Calculated properties

Compound & Symmetry & Case & Functional & Remark & Result \\
\hline
AlSiS3 & P-31m & - & rVV10 & without LO-TO splitting & highest phonon wavenumber at q = 0 (without LO–TO splitting) 591 cm^-1 \\
SiGeCl4 & Pmn21 & - & rVV10 & - & V/N 28.1 Å3/atom \\
Zr$_{4}$Zn$_{3}$In & P4/mmm, #123 & - & PBEsol & - & formation energy per atom -0.30 eV atom⁻¹ \\
InAl$_{2}$P$_{2}$N & Imm2, #44 & - & r²SCAN & doubtful & hole eff. mass (directional harmonic avg.) 0.331 m₀ \\
LaNiGe & I4$_{1}$md, #109 & - & PBEsol & - & computed bandgap energy 0.00 eV \\
SnGeS$_{4}$ & I$\bar{4}$, #82 & biaxial ε$_{∥}$ = +4.5%, (100) plane & r²SCAN & - & min. optical phonon freq. at Γ (imag. as negative) 74.65 cm^-1 \\
V$_{2}$Se$_{3}$ & R$\bar{3}$c, #167 & - & PBEsol & not the ground state; doubtful; without LO-TO splitting & highest phonon wavenumber at q = 0 (without LO–TO splitting) 303 cm^-1 \\
Al$_{4}$GeO$_{8}$ & C2/m, #12 & - & r2SCAN+D3(BJ) & - & mean high-frequency relative permittivity 3.028; static refractive index n(0) averaged over directions 1.740 \\